DFT results

With a mean-field microkinetic model on rev-vdW-DF2 (worse than guessing on published processes), we obtain for RhAl-on-RhAl(110) ALD (thermal, Al/Rh-terminated starting surface, Rh(CH$_{2}$CHCH$_{2}$)(CO)$_{2}$ → Al(N(CH$_{3}$)$_{2}$)3 → H$_{2}$) (doses: 10 Pa for 2 s then 100 Pa for 10 s then 100 Pa for 10 s, with 5 s purges) (remark: this model missed its lab check; the model has no sink for the precursor's carbon, so any that stays limits growth; self-limited growth, off the film's composition) a net Al growth per cycle (300 °C) of 1.4 atoms/nm² and a net Rh growth per cycle (300 °C) of 6.5 atoms/nm².
With a mean-field microkinetic model on r2SCAN+rVV10//rev-vdW-DF2 (worse than guessing on published processes), we obtain for three-step thermal ALD of TiAl on aluminum-terminated γ-phase TiAl(110) with TiF$_{4}$, Al(CH$_{3}$)$_{2}$Cl and H$_{2}$ dosed in that order (doses: 10 Pa for 2 s then 100 Pa for 10 s then 100 Pa for 10 s, with 5 s purges) (remark: this model missed its lab check; saturation is unsure, as dense layers rebuild the surface; the slab's lower magnetic state isn't used; the cycles deposit an excess of the co-reactant's metal, with solid C favoured; the co-reactant alone keeps depositing its own metal; the outcome rests on a by-product's vapour pressure, which is very unsure) a net Al growth per cycle (400 °C) of 48 atoms/nm² and a net Ti growth per cycle (400 °C) of 0.00 atoms/nm².
With a mean-field microkinetic model on rev-vdW-DF2 (worse than guessing on published processes), we obtain for thermal ALD of CuAl2 on Al-terminated θ-CuAl2(001) from Cu(dmap)2, then Al(CH3CH(CH2)CH3)3 (doses: 10 Pa for 2 s then 100 Pa for 10 s, with 5 s purges, dmap: 1-dimethylamino-2-propoxide) (remark: this model missed its lab check; the precursor already loosens a ligand as it lands; the model has no sink for the precursor's carbon, so any that stays limits growth; saturation is unsure, as dense layers rebuild the surface; no growth of CuAl2, with solid C favoured; that may be false, as this functional puts deposition too far uphill; the co-reactant alone keeps depositing its own metal) a net Al growth per cycle (300 °C) of 0.00 atoms/nm², a net Cu growth per cycle (300 °C) of 0.00 atoms/nm², a net Al growth per cycle (400 °C) of 0.00 atoms/nm² and a net Cu growth per cycle (400 °C) of 0.00 atoms/nm².
Calculations on thermal ALD of Al$_{3}$Ti on its own Al-terminated (110) face with the titanium precursor Ti(N(CH$_{3}$)$_{2}$)4 followed by the co-reactants Al(CH$_{3}$)$_{3}$ and then H$_{2}$ (doses: 10 Pa for 2 s then 100 Pa for 10 s then 100 Pa for 10 s, with 5 s purges) with a mean-field microkinetic model on r2SCAN+rVV10//rev-vdW-DF2 (worse than guessing on published processes) (remark: this model missed its lab check; the model has no sink for the precursor's carbon, so any that stays limits growth; saturation is unsure, as dense layers rebuild the surface; the cycles deposit an excess of the co-reactant's metal, with solid AlN favoured; the co-reactant alone keeps depositing its own metal) yield a net Al growth per cycle (400 °C) of 58 atoms/nm² and a net Ti growth per cycle (400 °C) of 0.053 atoms/nm².
With a mean-field microkinetic model on rev-vdW-DF2 (worse than guessing on published processes), we obtain for thermal ALD of RuAl on Al-terminated RuAl(100) from Ru(EtCp)2, then Al(C2H5)3 (doses: 10 Pa for 2 s then 100 Pa for 10 s, with 5 s purges) (remark: this model missed its lab check; depends on steps whose barriers are unknown; the model has no sink for the precursor's carbon, so any that stays limits growth; the cycles deposit an excess of the co-reactant's metal; the co-reactant alone keeps depositing its own metal) a net Al growth per cycle (200 °C) of 140 atoms/nm², a net Ru growth per cycle (200 °C) of 0.00 atoms/nm², a net Al growth per cycle (300 °C) of 17000 atoms/nm², a net Ru growth per cycle (300 °C) of 0.00 atoms/nm², a net Al growth per cycle (400 °C) of 510000 atoms/nm² and a net Ru growth per cycle (400 °C) of 0.0052 atoms/nm².
With a mean-field microkinetic model on optB88-vdW//rev-vdW-DF2 (worse than guessing on published processes), we obtain for thermal atomic layer deposition of CoAl from CoH(PF$_{3}$)$_{4}$ followed by Al(C$_{2}$H$_{5}$)$_{3}$ on the mixed Al/Co-terminated CoAl(110) surface (doses: 10 Pa for 2 s then 100 Pa for 10 s, with 5 s purges) (remark: this model missed its lab check; growth from the precursor alone may be false; no growth of CoAl, with solid C favoured; that may be false, as this functional puts deposition too far uphill) a net Al growth per cycle (100 °C) of 0.00 atoms/nm² and a net Co growth per cycle (100 °C) of 0.00 atoms/nm².
With a mean-field microkinetic model on rev-vdW-DF2 (worse than guessing on published processes), we obtain for thermal ALD of NiAl on Al/Ni-terminated NiAl(110) from Ni(tmeda)Cl2, then AlH3(N(CH3)3) (doses: 10 Pa for 2 s then 100 Pa for 10 s, with 5 s purges, tmeda: tetramethylethylenediamine) (remark: this model missed its lab check; the model has no sink for the precursor's carbon, so any that stays limits growth; the cycles deposit an excess of the co-reactant's metal, off the film's composition, with solid C favoured; the co-reactant alone keeps depositing its own metal) a net Al growth per cycle (100 °C) of 170000 atoms/nm² and a net Ni growth per cycle (100 °C) of 2.7 atoms/nm².
With a mean-field microkinetic model on r2SCAN+rVV10//rev-vdW-DF2 (worse than guessing on published processes), we obtain for an AB-type thermal ALD process for Al$_{3}$Sc on Al$_{3}$Sc(111) terminated by both Al and Sc atoms (A = Sc(Me-amd)3, B = Al(CH$_{3}$)$_{3}$) (doses: 10 Pa for 2 s then 100 Pa for 10 s, with 5 s purges, Me-amd: N,N'-dimethylacetamidinate) (remark: this model missed its lab check; the precursor already loosens a ligand as it lands; the model has no sink for the precursor's carbon, so any that stays limits growth; no growth of Al3Sc, with solid ScN favoured; that may be false, as this functional puts deposition too far uphill) a net Al growth per cycle (100 °C) of 0.00 atoms/nm² and a net Sc growth per cycle (100 °C) of 0.00 atoms/nm².
With a mean-field microkinetic model on rev-vdW-DF2 (worse than guessing on published processes), we obtain for thermal ALD of Al3Ta on Al-terminated Al3Ta(110) from TaI5, then Al(CH3)3 (doses: 10 Pa for 2 s then 100 Pa for 10 s, with 5 s purges) (remark: this model missed its lab check; growth from the precursor alone may be false; saturation is unsure, as dense layers rebuild the surface; by-products leave only because the model's crowding weakens their binding; the cycles deposit an excess of the co-reactant's metal, with solid C favoured; the co-reactant alone keeps depositing its own metal) a net Al growth per cycle (400 °C) of 3.3 atoms/nm² and a net Ta growth per cycle (400 °C) of 0.00 atoms/nm².
Calculations on thermal ALD of IrAl on Al/Ir-terminated IrAl(110) from Ir(acac)(CO)2, then Al(CH3CH(CH2)CH3)3 (doses: 10 Pa for 2 s then 100 Pa for 10 s, with 5 s purges, acac: acetylacetonate) with a mean-field microkinetic model on optB88-vdW//rev-vdW-DF2 (worse than guessing on published processes) (remark: this model missed its lab check; growth from the precursor alone may be false; the model has no sink for the precursor's carbon, so any that stays limits growth; no growth of IrAl, with solid Al2O3 favoured; that may be false, as this functional puts deposition too far uphill; not yet steady) yield a net Al growth per cycle (300 °C) of 0.043 atoms/nm², a net Ir growth per cycle (300 °C) of 0.013 atoms/nm², a net Al growth per cycle (400 °C) of 0.00 atoms/nm² and a net Ir growth per cycle (400 °C) of 0.00 atoms/nm².